Simulation summary

C1 N1 Ti2 (P4/mmm, #123) / GGA-PBE / average volume per atom: 9.9 Å³/atom
ordered In<sub>0.5</sub>Ga<sub>0.25</sub>Al<sub>0.25</sub>N (Cm, #8) / PET-OMat-S (machine-learned potential) / average volume per atom: 13.5 Å³/atom